Cs₂Li₂FeO₄ (space group P1̄, No. 2) by r²SCAN+U -> minimum iron–oxygen bond distance d_min 1.75 Å, minimum lithium–oxygen bond distance d_min 1.93 Å, minimum cesium–oxygen bond distance d_min 2.87 Å
Fr₃Co₂Cl₈ (space group R3̄m, No. 166) by r²SCAN+U+rVV10 -> minimum cobalt–chlorine bond distance d_min 2.22 Å, minimum francium–chlorine bond distance d_min 3.49 Å
Bi₉Sb (space group Cm, No. 8) by r²SCAN+rVV10 -> minimum bismuth–antimony bond distance d_min 2.99 Å, nearest-neighbour spacing d(Bi–Bi) 3.06 Å
PaUS₄ (space group I4₁/amd, No. 141) by DFT (r2SCAN) -> minimum protactinium–sulfur bond distance d_min 2.80 Å, minimum uranium–sulfur bond distance d_min 2.86 Å
sodium niobium oxide (space group Pmn2₁, No. 31) by DFT (r2SCAN) -> minimum niobium–oxygen bond distance d_min 1.89 Å, minimum sodium–oxygen bond distance d_min 2.30 Å
BaBeNpN3 (space group P-1) by DFT (r2SCAN) -> minimum beryllium–nitrogen bond distance d_min 1.63 Å, minimum neptunium–nitrogen bond distance d_min 2.05 Å, minimum barium–nitrogen bond distance d_min 2.79 Å
Ba₃Sr₄Ca₄ (space group C2/m, No. 12) by DFT (r2SCAN) -> nearest-neighbour spacing d(Ca–Ca) 4.03 Å, nearest-neighbour spacing d(Ba–Ba) 4.05 Å, nearest-neighbour spacing d(Sr–Sr) 4.05 Å
CaZr2IrO8 (space group Cmmm) by DFT (r2SCAN) -> minimum iridium–oxygen bond distance d_min 1.91 Å, minimum zirconium–oxygen bond distance d_min 2.03 Å, minimum calcium–oxygen bond distance d_min 2.19 Å
VMoPt₂ (space group P4/mmm, No. 123) by DFT (r2SCAN) -> nearest-neighbour spacing d(Pt–Pt) 2.70 Å, minimum vanadium–molybdenum bond distance d_min 2.70 Å
Y₄UAs₅ (space group I4/m, No. 87) by DFT (r2SCAN) -> minimum uranium–arsenic bond distance d_min 2.91 Å, minimum yttrium–arsenic bond distance d_min 2.91 Å
CaCuAl (space group Pbcm, No. 57) by DFT (r2SCAN) -> minimum copper–aluminum bond distance d_min 2.57 Å, minimum calcium–copper bond distance d_min 2.91 Å
Ti3IrCu2 (space group Cmmm) by DFT (r2SCAN) -> minimum titanium–copper bond distance d_min 2.57 Å, minimum titanium–iridium bond distance d_min 2.65 Å
Sc4Mg3Ag2 (space group C2/m) by DFT (r2SCAN) -> minimum magnesium–silver bond distance d_min 2.81 Å, minimum scandium–silver bond distance d_min 2.97 Å
CuPd₂Cl₆ (space group C2/c, No. 15) by r²SCAN+U+rVV10 -> minimum copper–chlorine bond distance d_min 2.27 Å, minimum palladium–chlorine bond distance d_min 2.30 Å
Cs₂BaTa₂O₇ (space group I4/mmm, No. 139) by DFT (r2SCAN) -> minimum tantalum–oxygen bond distance d_min 1.84 Å, minimum barium–oxygen bond distance d_min 2.84 Å, minimum cesium–oxygen bond distance d_min 2.94 Å
LuYN₂ (space group R3̄m, No. 166) by DFT (r2SCAN) -> minimum lutetium–nitrogen bond distance d_min 2.39 Å, minimum yttrium–nitrogen bond distance d_min 2.43 Å
BaMg7Al5 (space group Imm2) by DFT (r2SCAN) -> nearest-neighbour spacing d(Al–Al) 2.82 Å, minimum magnesium–aluminum bond distance d_min 2.89 Å, nearest-neighbour spacing d(Mg–Mg) 2.92 Å, minimum barium–magnesium bond distance d_min 3.50 Å
NbMoRu (space group P4/nmm, No. 129) by DFT (r2SCAN) -> minimum niobium–ruthenium bond distance d_min 2.62 Å, nearest-neighbour spacing d(Mo–Mo) 2.68 Å
Y₃Zn₂In₃ (space group Cmcm, No. 63) by DFT (r2SCAN) -> minimum zinc–indium bond distance d_min 2.67 Å, minimum yttrium–indium bond distance d_min 3.16 Å
CsKNaSb (space group P3̄m1, No. 164) by r²SCAN+rVV10 -> minimum sodium–antimony bond distance d_min 3.27 Å, minimum potassium–antimony bond distance d_min 3.64 Å, minimum cesium–potassium bond distance d_min 3.82 Å
Mn₅Rh₆Sn (space group Immm, No. 71) by DFT (r2SCAN) -> minimum manganese–rhodium bond distance d_min 2.62 Å, minimum rhodium–tin bond distance d_min 2.68 Å
Pt₃Ag₂Au (space group P3̄m1, No. 164) by DFT (r2SCAN) -> nearest-neighbour spacing d(Ag–Ag) 2.80 Å, nearest-neighbour spacing d(Au–Au) 2.80 Å, nearest-neighbour spacing d(Pt–Pt) 2.80 Å
Pb2PtO4 (space group Pbam) by DFT (r2SCAN) -> minimum platinum–oxygen bond distance d_min 2.02 Å, minimum lead–oxygen bond distance d_min 2.20 Å
CoPt₇ (space group Fm3̄m, No. 225) by DFT (r2SCAN) -> minimum cobalt–platinum bond distance d_min 2.77 Å, nearest-neighbour spacing d(Pt–Pt) 2.77 Å
TlAgMoO₅ (space group C2/c, No. 15) by DFT (r2SCAN) -> minimum molybdenum–oxygen bond distance d_min 1.75 Å, minimum thallium–oxygen bond distance d_min 2.04 Å, minimum silver–oxygen bond distance d_min 2.21 Å
Sc₂BiSb (space group R3̄m, No. 166) by r²SCAN+rVV10 -> minimum scandium–antimony bond distance d_min 2.93 Å, minimum scandium–bismuth bond distance d_min 2.99 Å
AuMo6Te6 (space group C2/m) by r²SCAN+rVV10 -> nearest-neighbour spacing d(Mo–Mo) 2.63 Å, minimum gold–tellurium bond distance d_min 2.72 Å, minimum molybdenum–tellurium bond distance d_min 2.78 Å
CaCd3I8 (space group R-3m) by r²SCAN+rVV10 -> minimum cadmium–iodine bond distance d_min 3.01 Å, minimum calcium–iodine bond distance d_min 3.10 Å
Ir₂GeAs (space group Pmc2₁, No. 26) by DFT (r2SCAN) -> minimum iridium–arsenic bond distance d_min 2.43 Å, minimum iridium–germanium bond distance d_min 2.45 Å
NaFe₂Mo₃O₁₂ (space group P1̄, No. 2) by r²SCAN+U -> minimum molybdenum–oxygen bond distance d_min 1.72 Å, minimum iron–oxygen bond distance d_min 1.95 Å, minimum sodium–oxygen bond distance d_min 2.33 Å
CsCdZnCl₅ (space group C2/c, No. 15) by r²SCAN+rVV10 -> minimum zinc–chlorine bond distance d_min 2.27 Å, minimum cadmium–chlorine bond distance d_min 2.49 Å, minimum cesium–chlorine bond distance d_min 3.32 Å
CoFeF₄ (space group Pnc2, No. 30) by r²SCAN+U -> minimum cobalt–fluorine bond distance d_min 2.03 Å, minimum iron–fluorine bond distance d_min 2.03 Å